Computed values

Task: estimate the r²SCAN result for the (001) face of orthorhombic SrMgGe (space group Pnma, No. 62).
Answer: surface energy γ 0.77 J/m2

Task: estimate the r²SCAN result for the (104) face of tetragonal Ca3YZn4 (space group P4/mmm, No. 123).
Answer: surface energy γ 0.83 J/m2

Q: What does r²SCAN give for the (221) face of cubic DyGa3 (space group Pm-3m, No. 221)?
A: The surface energy γ is 0.91 J/m2.

Task: estimate the r²SCAN result for the (110) surface of FeGa (space group P4/mmm).
Answer: surface energy γ 1.11 J/m2

Task: estimate the r²SCAN result for the (010) face of orthorhombic La4SiO2 (space group Cmcm, No. 63).
Answer: surface energy γ 0.60 J/m2

Q: What does r2SCAN+rVV10 give for the (100) surface of Tl2P2S6 (space group Immm)?
A: The surface energy γ is 0.25 J/m2.

Q: What does r²SCAN give for the (331) face of cubic Pd6Cd2H (space group Fm-3m, No. 225)?
A: The surface energy γ is 1.36 J/m2.

Task: estimate the r2SCAN+rVV10 result for the (211) face of B2 ScAu.
Answer: surface energy γ 1.54 J/m2

Task: estimate the r²SCAN result for the (100) face of cubic sodium tetraselenoantimonate.
Answer: surface energy γ 0.24 J/m2

Q: What does r²SCAN give for the (110) face of cubic ScTaRu2 (space group Fm-3m, No. 225)?
A: The surface energy γ is 2.55 J/m2.

Q: What does r²SCAN give for the (321) face of tetragonal Fe4Ge (space group I4/m, No. 87)?
A: The surface energy γ is 2.06 J/m2.

Task: estimate the r²SCAN result for the (010) face of monoclinic Ti3Nb2Mo (space group P21/m, No. 11).
Answer: surface energy γ 2.17 J/m2

Task: estimate the r²SCAN result for the (103) face of stannite-type Cu2ZnSiTe4.
Answer: surface energy γ 0.44 J/m2

Q: What does r²SCAN give for the (101) face of tetragonal NiAuGa4 (space group P4/mmm, No. 123) (NM calculation)?
A: The surface energy γ is 1.02 J/m2.

Q: What does r2SCAN+rVV10 give for the (10-10) face of hexagonal Ca3SbN (space group P63/mmc, No. 194) (remark: may be polar)?
A: The surface energy γ is 1.08 J/m2.

Q: What does r²SCAN give for the (112) surface of ThTiO4 (space group I41/a)?
A: The surface energy γ is 1.20 J/m2.

Q: What does r²SCAN give for the (112) surface of Al4C2SeS (space group I-4) (remark: may be polar)?
A: The surface energy γ is 2.01 J/m2.

Q: What does r²SCAN give for the (001) surface of Co2NiGe2 (space group Pmma)?
A: The surface energy γ is 1.65 J/m2.

Task: estimate the r²SCAN result for the (001) surface of Hf2NbAl (space group P4/mmm).
Answer: surface energy γ 1.79 J/m2

Task: estimate the r²SCAN result for the (10-1) face of wollastonite-1A (monocalcium silicate).
Answer: surface energy γ 0.89 J/m2

Q: What does r²SCAN give for the (121) face of orthorhombic sodium yttrium orthosilicate (space group Pnma, No. 62)?
A: The surface energy γ is 1.24 J/m2.

Q: What does r2SCAN+rVV10 give for the (01-18) face of rhombohedral CdInSbTe (space group R3m, No. 160)?
A: The surface energy γ is 0.46 J/m2.

Q: What does r2SCAN+rVV10 give for the (201) face of tetragonal Ba4In2Te2S5 (space group P4/mbm, No. 127)?
A: The surface energy γ is 0.67 J/m2.

Task: estimate the r²SCAN result for the (10-11) face of trigonal NiAuGe2 (space group P-3m1, No. 164) (NM calculation).
Answer: surface energy γ 0.91 J/m2